At the TASK level, interstitial-type O defect near the boundary of non-crystalline Al2O3 on non-crystalline In3GaZn2O8 (located 1.4 Å from interface 2 within a-Al2O3, at q = +2 bonded to 1 Al + 2 O, at q = -2 bonded to 3 Al + 1 In) (remark: one site in one model; a metastable level in HSE06; the same calculation in HSE06 missed its lab check) shows a (0/-1) charge transition level above the a-In3GaZn2O8 VBM of 0.59 eV. According to HISS, near-interface In_Hf in an a-HfO2/a-In3GaZn2O8 stack (z = 1.2 Å into a-HfO2 (z = 0 at interface 1), bonding neighbors: 6 O) (remark: one site in one model; the glass itself may hold the carrier; the same calculation in HSE06 missed its lab check) has a (0/-1) charge transition level above the a-In3GaZn2O8 VBM of 0.25 eV.